[HISS+SOC] WMoN in P4/nmm: theoretical VBM–CBM gap = 0.00 eV